1. amorphous InGaZnO4, O atom (bonded to 2 In and 1 Ga; to 3 In and 1 Ga without the defect; 3.30 Å from the defect) at interstitial H (charge -1; as a hydroxyl; nearest metals Zn at 2.4 Å, Ga at 2.7 Å, In at 2.8 Å, In at 2.9 Å and Zn at 3.3 Å): HSE06 on r²SCAN geometries (remark: such values missed their lab check; a learned potential made the glass; metals trap two of the electrons, and in HSE06 such forms are almost never as stable as charge +1; includes a lasting rearrangement of the glass) ¹⁷O NMR quadrupolar coupling parameter C_Q 4.32 MHz